Simulation summary

According to DFT (r2SCAN), the magnesium–hydrogen complex (Mg_Sc–H_i) in cubic scandium sesquioxide (charge 0, C1 symmetry, atom: the defect's H, with 1 O and 1 Mg as neighbours) has a bond angle O-H-Mg of 85 degrees, a distance H···O (to the nearest acceptor that the O-H faces) of 1.61 Å, a distance O···O (to the nearest acceptor that the O-H faces) of 2.56 Å and an angle O-H···O (to the nearest acceptor that the O-H faces) of 156 degrees.